Crystal & Symmetry & System & Functional & Remark & Result & measured \\
\hline
AlSiP & R3m & +2.25% biaxial strain in the (11-20) plane, other dimensions held & DFT (LDA) & - & strain energy 13.22 meV atom⁻¹; average in-plane normal stress (+ tensile, − compressive) 4.435 GPa & - \\
MnCo2Zn4 & R-3m & - & MACE-MPA-0 (machine-learned potential) & - & c44 42.97 GPa; VRH Poisson's ratio 0.317; isotropic aggregate VP 4.693 km s⁻¹; polycrystalline transverse sound velocity 2.431 km s⁻¹; θD from elastic constants 345.8 K & - \\
tetragonal InGaTe2 & I4/mcm, #140 & -0.5% uniaxial strain parallel to [100] & DFT (PBEsol) & - & min. optical phonon freq. at Γ (imag. as negative) -42.27 cm-1 & - \\
Mn3Ni2 & Immm & - & optB86b-vdW & - & density of states N(E) averaged over approximately EF ± 0.2 eV 1.626 states/eV per atom; highest spin magnetic moment among all atomic sites 0.000 μ_B & - \\
boric oxide-II & - & - & r2SCANh & - & calculated band gap 10.33 eV & B2O3 (amorphous): optical gap = 7.2 eV \\
tetragonal CaAgZnSi2 & I-4m2, #119 & - & HSEsol & - & atomic volume 18.1 Å^3/atom & - \\
monoclinic RbK2NaI4 & P2/m, #10 & - & DFT (r2SCAN) & - & effective mass of electrons 0.34 m0 & - \\
rhombohedral InAsO2 & R-3m, #166 & - & DFT (LDA) & - & min. optical phonon freq. at Γ (imag. as negative) 101.5 cm-1 & - \\
Cs2NaHgF6 & Fm-3m & at 4 GPa & DFT (LDA) & doubtful: the average over energy may be far from the value at the Fermi level itself, and can even change the other way & density of states N(E) averaged over approximately EF ± 0.2 eV 0.815 states/eV per atom & - \\
SrCdOTe & P63mc & - & DFT (PBEsol) & - & formation energy per atom -1.51 eV per atom & - \\
hexagonal NiGaO3 & P63/mmc, #194 & (11-20)-plane biaxial strain: +1% & DFT (LDA) & - & density of states N(E) averaged over approximately EF ± 0.2 eV 0.266 states/eV per atom; spin polarisation near the Fermi level 98.22 %; highest spin magnetic moment among all atomic sites 0.730 μ_B & - \\
trigonal Sc3C2 & P-3m1, #164 & - & MS1 & - & density of states N(E) averaged over approximately EF ± 0.2 eV 0.407 states/eV per atom & - \\
rhombohedral SrCaZrPbO6 & R3, #146 & uniaxial [1-100] strain of +1.6%, laterally clamped & DFT (r2SCAN) & - & strain energy 2.787 meV atom⁻¹; tension-positive uniaxial stress 3.905 GPa & - \\
tetragonal AlGaN2 & P4/mmm, #123 & - & PET-OMAD-S (machine-learned potential) & - & atomic volume 8.9 Å^3/atom & - \\
tetragonal Sn2GeSi & P-4m2, #115 & - & MACE-MPA-0 (machine-learned potential) & - & formation energy per atom 0.08 eV per atom & - \\
K2NiF4-type C2S & - & (100)-plane biaxial strain: +1% & r2SCAN+D4 & - & min. optical phonon freq. at Γ (imag. as negative) 199.0 cm-1; direction-averaged optical dielectric constant 3.498; isotropically averaged refractive index n(λ → ∞) 1.870 & unstrained Ca2SiO4 (larnite): refractive index = 1.715 (at 589 nm, single tabulated value) \\
rhombohedral CdHfAs2 & R-3m, #166 & - & SevenNet-l3i5 (machine-learned potential) & - & min. optical phonon freq. at Γ (imag. as negative) 43.39 cm-1 & - \\
orthorhombic germanium ditelluride & Fdd2, #43 & (001)-plane biaxial strain: +3% & DFT (r2SCAN) & - & strain energy 6.922 meV atom⁻¹; average in-plane normal stress (+ tensile, − compressive) 0.934 GPa & - \\
orthorhombic Nb4Mo3Pt & Pmmm, #47 & (001)-plane biaxial strain: +3% & hybrid DFT (HSE06) & - & calculated band gap 0.00 eV & - \\
monoclinic Na2AuCuSe2 & C2/m, #12 & - & DFT (PBEsol) & - & effective mass of electrons 0.23 m0 & - \\
hexagonal HfNiGe & P63mc, #186 & - & DFT (r2SCAN) & doubtful & bulk resistivity at room temperature 39.3 μΩ·cm & - \\
LiHgN & R3m & on the lattice of LiCdN & DFT (r2SCAN) & - & mean distance to the closest neighbouring atom 2.076 Å; mean distance d_avg of the 12 nearest atoms from the Hg site 3.079 Å & - \\
tetragonal TiTaHfAl5 & P4/mmm, #123 & - & DFT (PBEsol) & - & bulk resistivity at room temperature 18.0 μΩ·cm & - \\
rhombohedral InAl3Sb3As & R3m, #160 & - & DFT (r2SCAN) & - & atomic volume 29.1 Å^3/atom & - \\